Simulation summary

| formula | space group | system | method | remark | result |
|---|---|---|---|---|---|
| monoclinic HfO2 | P21/c | Ti on Hf's site next to interstitial N, charge 0, spin 1/2, about C1 symmetry, nucleus: N with 1 O at 1.32 Å, 1 Ti at 2.04 Å and 2 Hf at 2.24 to 2.45 Å, part of the defect and with the most spin | HSE06 | this charge is never the stable one | ¹⁴N Fermi contact hyperfine constant 17.6 MHz; dipolar hyperfine coupling T of ¹⁴N (A∥ = A_iso + 2T) 29.0 MHz; ¹⁴N nuclear quadrupole coupling constant -4.24 MHz; asymmetry parameter η 0.87; Voronoi spin population of the atom 0.559 electrons; PAW-sphere s spin population of the atom 0.013 electrons |
| aluminum nitride (AlN) | - | C–Y defect pair (C_N–Y_Al), charge 0, spin 1/2, about C3v symmetry, nucleus: N with 4 Al at 1.92 to 1.95 Å and 1 Y at 2.98 Å, 5.2 Å from the atom with the most spin | DD-PBE0 on HSE06 geometries | - | ¹⁴N Fermi contact hyperfine constant 0.78 MHz; dipolar hyperfine coupling T of ¹⁴N (A∥ = A_iso + 2T) 0.35 MHz; ¹⁴N nuclear quadrupole coupling constant 0.39 MHz; Voronoi spin population of the atom 0.006 electrons |
| h-boron nitride | - | Al–O defect pair (Al_B–O_N), at the measured lattice, charge 0, spin 1/2, about Cs symmetry, nucleus: N with 2 B at 1.40 to 1.42 Å and 1 Al at 1.78 Å, 3.66 Å from the atom with the most spin, mean of 2 alike | HSE06 | - | ¹⁴N Fermi contact hyperfine constant 2.67 MHz; dipolar hyperfine coupling T of ¹⁴N (A∥ = A_iso + 2T) 0.46 MHz; ¹⁴N nuclear quadrupole coupling constant -1.83 MHz; asymmetry parameter η 0.14; Voronoi spin population of the atom 0.007 electrons; PAW-sphere s spin population of the atom 0.001 electrons |
| beta-Si3N4 | P63/m | Pb on Si's site, charge -1, spin 1/2, about Cs symmetry, nucleus: N with 2 Si at 1.66 Å and 1 Pb at 2.12 Å, 2.12 Å from the atom with the most spin | HSE06 | this charge is never the stable one | ¹⁴N Fermi contact hyperfine constant 54.1 MHz; dipolar hyperfine coupling T of ¹⁴N (A∥ = A_iso + 2T) 5.61 MHz; ¹⁴N nuclear quadrupole coupling constant -2.10 MHz; asymmetry parameter η 0.08; Voronoi spin population of the atom 0.113 electrons; PAW-sphere s spin population of the atom 0.018 electrons |
| gallium nitride (GaN) | - | Zn–vacancy defect pair (Zn_Ga–V_Ga), charge -1, spin 3/2, about C1 symmetry, nucleus: N with 3 Ga at 1.93 Å, 3.54 Å from the atom with the most spin | DD-PBE0 on HSE06 geometries | - | ¹⁴N Fermi contact hyperfine constant 10.9 MHz; dipolar hyperfine coupling T of ¹⁴N (A∥ = A_iso + 2T) 11.7 MHz; ¹⁴N nuclear quadrupole coupling constant 3.59 MHz; Voronoi spin population of the atom 0.767 electrons |
| monoclinic zirconia | P21/c | Ca–N defect pair (Ca_Zr–N_O), charge +2, spin 1/2, on the O site with 3 Zr at a mean 2.09 Å, about C1 symmetry, nucleus: N with 2 O at 1.33 to 1.37 Å, 2 Zr at 2.48 to 2.58 Å and 1 Ca at 2.94 Å, part of the defect and with the most spin | PBEsol on HSE06 geometries | - | ¹⁴N Fermi contact hyperfine constant 23.4 MHz; dipolar hyperfine coupling T of ¹⁴N (A∥ = A_iso + 2T) 35.0 MHz; ¹⁴N nuclear quadrupole coupling constant 4.77 MHz; Voronoi spin population of the atom 0.579 electrons |
| anatase titanium dioxide | - | N–N defect pair (N_O–N_O), charge -1, spin 1/2, about C1 symmetry, nucleus: N with 3 Ti at 1.96 to 2.05 Å, part of the defect and with the most spin | PBEsol on HSE06 geometries | this charge is never the stable one | ¹⁴N Fermi contact hyperfine constant 12.4 MHz; dipolar hyperfine coupling T of ¹⁴N (A∥ = A_iso + 2T) 26.7 MHz; ¹⁴N nuclear quadrupole coupling constant 4.98 MHz; Voronoi spin population of the atom 0.618 electrons |
| hexagonal lanthanum oxide | - | N–Si defect pair (N_O–Si_La), charge +3, spin 1/2, on the O site with 4 La at a mean 2.39 Å, about C1 symmetry, nucleus: N with 1 O at 1.36 Å, 1 Si at 1.82 Å and 2 La at 2.71 to 3.01 Å, part of the defect and with the most spin | HSE06 | - | ¹⁴N Fermi contact hyperfine constant 28.6 MHz; dipolar hyperfine coupling T of ¹⁴N (A∥ = A_iso + 2T) 33.5 MHz; ¹⁴N nuclear quadrupole coupling constant -5.13 MHz; asymmetry parameter η 0.72; Voronoi spin population of the atom 0.646 electrons; PAW-sphere s spin population of the atom 0.018 electrons |